Calculated properties

| Compound | Symmetry | System | Method | Remark | Result |
|---|---|---|---|---|---|
| one additional O atom incorporated in an amorphous Cu50Zr50 matrix | - | in one cell, at the most stable site, with nearby atoms Zr 2.19, Zr 2.23, Zr 2.27, Zr 2.30, Zr 2.41, Zr 2.46 Å away | r2SCAN | a learned potential made the glass | atoms-in-molecules (AIM) net charge on the O atom -1.48 e; partial atomic volume Ω_O (rough estimate) -0.2 Å³; change in total magnetic moment of the supercell when O is added 0.09 μ_B; max. displacement u_max of the host atoms (reached by Zr) 0.31 angstrom |
| clean bixbyite In2O3(111) surface | - | C atom (in C3H9Si; bonded to 3 H and Si; C-Si 1.88 Å) of the adsorbed product of the step SiMe3(NMe2) → SiMe3* + NMe2*, coverage 0.56 per nm² | r2SCAN ΔSCF on r2SCAN+rVV10 geometries | not checked against measurements; the product may have lower forms | C 1s CLS (reference: C bonded to 3 H and 1 Si in gaseous TMSDMA) -0.12 eV |
| gaseous ScCl | - | name: scandium monochloride | binary-encounter-Bethe (BEB) theory on G0W0 levels//ωB97X-D3(BJ) | not checked against measurements; a ground state's spin is unsure; spin-contaminated | total electron-impact ionization cross section at 50 eV 8.72 Å²; total electron-impact ionization cross section at 70 eV 8.72 Å²; total electron-impact ionization cross section at 100 eV 8.16 Å²; total electron-impact ionization cross section at 200 eV 6.18 Å²; total electron-impact ionization cross section at 500 eV 3.52 Å²; total electron-impact ionization cross section at 1000 eV 2.10 Å² |
| vapor-phase ligand metathesis of SnCl4 with Ga(CH3)3 giving Sn(CH3)Cl3 and Ga(CH3)2Cl | - | - | PBE0-D3(BJ)//ωB97X-D3(BJ) | not checked against measurements | 298 K reaction enthalpy -84.5 kJ/mol |
| cubic Ta | Im-3m, #229 | Ta-site Ru at an edge dislocation with b ∥ ⟨100⟩, Burgers vector ⟨100⟩, line along ⟨011⟩, glide plane (011), one defect per 9.3 Å of line | PBEsol | the same calculation in r2SCAN missed its lab check | defect–dislocation binding energy, positive for attraction 0.70 eV |
| clean β-Si3N4(10-10) slab | - | O atom (bonded to H and C) of intact adsorbed acetic acid, coverage 0.76 per nm² | PBEsol ΔSCF on r2SCAN+rVV10 geometries | its lab check passed, but had no case like this; at best metastable, as a reacted form is lower; a bond of the surface opens | O 1s binding energy (referenced to the vacuum level of the adsorbate-free surface, calibrated to one measured line) 538.10 eV |
| amorphous Si44O66 cell representing SiOₓ at x = 1.5 | - | one HF molecule, at one cell's bottleneck, in a ring of 14 Si and 12 O atoms, centred 3.04 Å from the nearest atom of the undisturbed glass, closest contact H to O 2.68 Å, at the transition state | r2SCAN+rVV10 | the glass is a bond-switching model; a lower path may be missing | maximum guest harmonic frequency in the frozen-host approximation 4040 cm^-1; harmonic vibrational frequency of the guest's 2nd highest mode with the glass atoms frozen 200 cm^-1; 3rd highest harmonic eigenfrequency of the guest with the glass immobilised 90 cm^-1; 4th highest harmonic vibrational wavenumber of the guest in the rigid glass 80 cm^-1; 5th highest harmonic vibrational wavenumber of the guest in the rigid glass 70 cm^-1 |
| one Ga atom filling a monovacancy 0.3 Å beneath the Ru(10-11) surface | - | - | RPBE on rescaled rev-vdW-DF2 geometries | the same calculation in rev-vdW-DF2 missed its lab check on pure metals | E_form(Ga_Ru) with respect to GaH3(g) − 3/2 H2(g) and solid Ru -2.46 eV; seg. energy (ref. like site at depth 4.4 Å, negative favors this site) -1.26 eV |
| the reaction CH3NCCH2* → CH3N* + CH2C* on Al-terminated Ni2Al3(10-11) | - | - | rev-vdW-DF2 | not checked against measurements | ΔrE for separately adsorbed species -0.52 eV |
| surface reaction cyclo[CCCHCHCHCH](ads) → cyclo[CCCCHCHCH](ads) + H(ads) on Rh(100) | - | - | harmonic transition-state theory on optB88-vdW//rev-vdW-DF2 | the same calculation in rev-vdW-DF2 missed its lab check on barriers | log10(kf/s⁻¹) at 200 °C -2.2; log10(kf/s⁻¹) at 300 °C 0.5; log10(kf/s⁻¹) at 400 °C 2.5; common logarithm of the rate constant of the back reaction in s⁻¹ per site, at 300 °C and unit coverages 9.4 |
| a-Ga-Zn-O (cation ratio Ga:Zn = 5:1) | - | O atom (bonded to 3 Ga; 3.53 Å from the defect) at an O vacancy with one H 4.0 Å away (charge +1; as H on metal; the missing O was bonded to 3 Ga; the metals nearest to the vacant site are Ga at 1.7 Å, Ga at 2.1 Å, Ga at 2.4 Å, Ga at 3.0 Å and Ga at 3.4 Å) | LAK on r2SCAN geometries | such values missed their lab check; a learned potential made the glass; includes a lasting rearrangement of the glass | ¹⁷O NMR quadrupolar coupling parameter C_Q 5.45 MHz |
| Ni(dmap)2 adsorbed on Al/Ni-terminated NiAl(110) precovered with 1.8 CH3CH(CH2)CH3 per nm² | - | 1.64 nm² cell, dmap: 1-dimethylamino-2-propoxide | r2SCAN+rVV10//rev-vdW-DF2 | the same calculation in rev-vdW-DF2 missed its lab check on clean surfaces | surface binding energy of the adsorbate, Eb (negative if bound) -2.42 eV; adsorption energy relative to that on the clean surface (positive = destabilized) 0.08 eV |
| inward O diffusion at the C54 TiSi2(131) surface with Si/Ti termination | - | axes a < b < c, the most weakly bound atom of an adsorbed layer of 9.5 O atoms/nm² (7 per cell), with the others left on the surface, from its most stable site on the surface to that up to 2.15 Å deep | BEEF-vdW on rescaled rev-vdW-DF2 geometries | not checked against measurements | overall activation barrier Ea (not ZPE-corrected) 0.95 eV |
| vacancy on the Ga site near the interface of SiO2 on both polar surfaces of GaN | - | 6.0 Å into the GaN from interface 1, the Ga face, (0001), of GaN against SiO2, at a site bonded to 4 N, Fermi level at the VBM of GaN, against α-Ga | HISS | one site in one model; a hybrid's energy for a metal is a doubtful reference; not checked against measurements | formation energy for a defect charge of 0 8.13 eV; formation energy for a defect charge of -1 9.77 eV |
| cubic ZnTe | - | tellurium vacancy (V_Te), net spin 0 μB at charge +2 and 1 μB at charge +1 | HISS | one charge is never the lowest (negative U); one vibration describes it poorly; from an extrapolated curve; such barriers missed their lab check, and real ones can be far lower | classical hole-capture energy barrier from the crossing of the configuration-coordinate curves, initial charge +1 0.16 eV |
| monoclinic ZrO2 | - | interstitial cobalt (Co_i) diffusion, path: the lowest for long-range travel along one line, charge +2 | HSE06 | a change of spin could lower the barrier; a rival form or path lies close; the supercell may bias an open shell's anisotropy; not checked against measurements | lowest eigenvalue of the saddle-point elastic dipole tensor relative to the orientation-averaged ground state (positive for lattice expansion) 5.8 eV; middle principal value of the elastic dipole difference between the transition state and the orientational average of the ground state, positive for expansion 6.5 eV; max. principal value of the migration dipole tensor, transition state minus orientational average of the ground state (> 0 for expansion) 15.6 eV |
| Ta2AlC | P63/mmc | Sb on Al's site | r2SCAN | - | magnetic moment on the Sb atom 0 μ_B; relaxation volume 4.6 Å³; shortest Sb-Ta interatomic distance 2.86 angstrom; shortest Sb-Al interatomic distance 3.19 angstrom |
| Hf-site In near the a-HfO2/a-InGaZn4O7 interface | - | 0.6 Å into the amorphous HfO2 from interface 2, at a site bonded to 7 O | r2SCAN | one site in one model; involves a charge at which the stack's own anions bond to each other; not converged with the cell's size; the same calculation in HSE06 missed its lab check | effective electron correlation energy, U_eff, of the defect in charge state 0 -0.56 eV |
| vapor-phase ligand metathesis of ScBr3 with SiCl4 giving ScBr2Cl and SiBrCl3 | - | - | PBE0-D3(BJ)//ωB97X-D3(BJ) | not checked against measurements | 298 K reaction enthalpy 7.0 kJ/mol |
| a-In-Ga-O (cation ratio In:Ga = 3:1) | - | Ga atom (bonded to 4 O at 1.81 to 1.86 Å) (the highest in coupling of 3 such), defect-free, quenched sample 7 | r2SCAN | such values missed their lab check; a learned potential made the glass | gallium-71 quadrupolar coupling C_Q 12.1 MHz; quadrupolar asymmetry parameter ηQ 0.73 |
| a-In-Zn-O (cation ratio In:Zn = 2:1) | - | In atom (bonded to 5 O at 2.04 to 2.29 Å), defect-free, quenched sample 8 | r2SCAN | such values missed their lab check, which had only other elements; a learned potential made the glass | ¹¹⁵In quadrupolar coupling constant C_Q -303 MHz; quadrupolar asymmetry parameter ηQ 0.30 |
| Ta substituting for Ir at the Σ5 (310)[001] symmetric tilt grain boundary in CsCl-type IrAl | - | one solute atom per 0.85 nm² | r2SCAN | not checked against measurements | lowest segregation energy, referenced to a substitutional site in bulk IrAl (negative values favour segregation) -2.05 eV |
| amorphous In-Ga-Zn-O (In:Ga:Zn = 1:4:1) | - | O atom (bonded to 2 Ga and 1 Zn; 3.83 Å from the defect) at interstitial H (charge +1; as a hydroxyl; nearest metals Ga at 2.3 Å, Zn at 2.4 Å, Zn at 2.4 Å, Ga at 2.7 Å and Ga at 3.0 Å) | HSE06 on r2SCAN geometries | such values missed their lab check; a learned potential made the glass | ¹⁷O NMR quadrupolar coupling parameter C_Q 4.47 MHz |
| gas-phase dissociation InMe2(OAc) → InMe(OAc) + CH3 | - | - | CCSD(T)//ωB97X-D3(BJ) | not checked against measurements | energy required to break the bond at T = 0 K 2.80 eV |
| interstitial O near the SiO2/Si0.5Ge0.5(001) interface, with Si0.5Ge0.5 strained to match Si | - | 0.3 Å into the amorphous SiO2 from interface 1, bonded to 2 Si at charge 0, bonded to 2 Si at charge -2 | r2SCAN | one site in one model; a metastable level in HSE06; its rebonding leaves an atom further out short of a bond; the same calculation in HSE06 missed its lab check | -1/-2 CTL relative to the Si0.5Ge0.5 VBM 0.42 eV |
| Ge:Hf0.75Zr0.25O2 in the non-polar Pbcn phase, 6.25% Ge on cation sites | - | stress-free, one quasi-random Hf23Zr7Ge2O64 cell | PBEsol | not checked against measurements | short lattice constant of the pseudocubic cell 4.904 angstrom; middle pseudocubic lattice parameter 5.162 angstrom; longest pseudocubic lattice parameter 5.653 angstrom |
| alpha-Al2O3 | R-3c | Y on Al's site next to a vacancy of O, charge +1, spin 1/2, about C1 symmetry, nucleus: O with 4 Al at 1.88 to 2.09 Å, 1.94 Å from the atom with the most spin | DD-PBE0 on HSE06 geometries | - | ¹⁷O Fermi contact term -18.8 MHz; anisotropic ¹⁷O hyperfine coupling constant b (A∥ = a + 2b) -4.11 MHz; ¹⁷O quadrupolar coupling constant CQ 1.18 MHz; spin density integrated over the atom's Voronoi cell 0.030 electrons |
| w-AlN | - | complex formed by germanium on the aluminum site and zinc on the aluminum site (Ge_Al–Zn_Al), charge +1, spin 1/2, about C1 symmetry, nucleus: Ge with 4 N at 1.83 to 1.88 Å, part of the defect, 3.76 Å from the atom with the most spin | HSE06 | the isotropic part lacks core polarization | isotropic component of the germanium-73 hyperfine tensor 0.80 MHz; anisotropic ⁷³Ge hyperfine coupling constant b (A∥ = a + 2b) -0.06 MHz |
| cubic Si | Fd-3m, #227 | Si-site Zr impurity at the 90-degree Shockley partial dislocation, Burgers vector 1/6⟨112⟩, line along ⟨110⟩, glide plane (111), core structure: glide set, with the single-period reconstruction, one defect per 15.4 Å of line | HSE06 on r2SCAN geometries | the same calculation in r2SCAN missed its lab check | defect–dislocation interaction energy, attraction counted as positive, Fermi energy 0.1 eV above the valence band edge 2.05 eV; defect–dislocation interaction energy, attraction counted as positive, Fermi energy 0.98 eV above the valence band edge 2.20 eV |
| amorphous-phase Al2SiO5 | - | one Ne atom, at one cell's lowest site, centred 2.54 Å from the nearest atom of the undisturbed glass, closest contact Ne to O 2.61 Å | PBE0-D3(BJ) on r2SCAN+rVV10 geometries | not checked against measurements; a learned potential made the glass | binding energy of the dissolved species in the host (free gas as zero, negative if bound) 0.17 eV |
| cubic CoSi | P213, #198 | freestanding (110) thin film (t = 1.86 nm), 36 atomic layers, both faces Si-terminated and cut 0.58 Å above the next Co/Si layer, 300 K, current along [001], by projection on atomic spheres | r2SCAN | magnetic here, unlike the bulk, perhaps spuriously; functionals differ widely on its moments | G_layer/G_total (ballistic, layer 13 from the top, Si) 0.2 %; G_layer/G_total (ballistic, layer 14 from the top, Co/Si) 3.7 %; G_layer/G_total (ballistic, layer 15 from the top, Co) 2.4 %; G_layer/G_total (ballistic, layer 16 from the top, Co) 2.3 %; G_layer/G_total (ballistic, layer 17 from the top, Co/Si) 3.1 %; G_layer/G_total (ballistic, layer 18 from the top, Si) 0.1 % |
| dissociation step *CH3N(CH3)CH2CH2N(CH2)CH2 → *CH3N(CH3)CH2CH2NCH2 + *CH2 on the (110) facet of CoSi2 terminated by both Co and Si | - | - | RPBE//rev-vdW-DF2 | - | ETS − EIS, with the adsorbed reactant as initial state 0.56 eV |